Computed values

formula & space group & method & result \\
\hline
Zr$_3$I$_5$Cl & P2$_1$/m & r2SCAN+rVV10 & volumetric mass density 5.63 g/cm³; energy above the convex hull of competing phases 30 meV atom⁻¹; cohesive energy per atom 4.13 eV per atom \\
CsTlF$_3$ & Fm$\bar{3}$m & DFT-HSE06 & computed band gap 3.33 eV \\